DFT results

compound & system & functional & remark & result \\
\hline
α-cristobalite SiO2(101) with 4.9 single silanols per nm² & etch step (*CH2)(*O)2SiF + HF(g) + NH3(g) → (*CH2)(*O)SiF2 + *OH + NH3(g) (HF breaking the Si-O back bond, with NH3 as the proton's relay; CH2 in place of one of the site's O neighbours), 1.63 nm² cell & r2SCAN+rVV10 & a proton is already shared or passed in the adsorbed state & ZPE correction to the activation energy from the adsorbed state -0.06 eV; zero-point energy correction to the co-adsorption energy of the two reactant molecules 0.26 eV \\
otherwise uncovered germanium (001) surface with 2×1 periodicity & reaction NH2* → NH* + H* (decomposition of an adsorbed fragment; the group's H moves to a surface Ge atom that is two bonds from its site, and its N atom bonds to a surface Ge atom that is bonded to its site) at neighbouring atoms of two dimers in one row (Ge-NH2 and Ge-H), periodic surface cell, 2.56 nm² & r2SCAN+rVV10 & - & zero-point vibrational energy correction to the barrier height -0.15 eV \\
β-Si3N4(0001) with 6.0 F and 6.0 NH per nm² & etch step (*N)2(*NH)SiF + COF2(g) → (*N)2SiF2 + *NH(COF) (COF2 breaking the Si-N back bond (to *NH)), 1.50 nm² cell & r2SCAN+rVV10 & - & ZPE correction to the activation energy from the adsorbed state 0.01 eV; change in zero-point energy from the separated reactants to the transition state 0.04 eV; zero-point energy correction to the adsorption energy prior to reaction 0.02 eV; ΔZPE of reaction, from isolated reactants to product 0.08 eV \\